Computed values

DFT-r2SCAN predicts that U2Fe12P7 (uranium iron phosphide) (P-6, no. 174) has a ΔHf of -0.5 eV atom⁻¹.
DFT-r2SCAN gives BiSnSbO6 (P312, no. 149) a ΔHf of -1.6 eV atom⁻¹.